DFT results

## TiB3N4 (Pm, #6)
DFT-r2SCAN results
average of the 4 shortest interatomic distances from the Ti site: 2.058 Å